DFT results

| Compound | Symmetry | System | Functional | net unpaired spin inside the atomic Voronoi polyhedron [electrons] |
|---|---|---|---|---|
| monoclinic HfO2 | P21/c | Ba on Hf's site next to a vacancy of O, charge -1, spin 1/2, on the O site with 3 Hf at a mean 2.08 Å, about C1 symmetry, nucleus: Hf with 6 O at 2.07 to 2.19 Å, with the most spin | PBEsol on HSE06 geometries | 0.273 |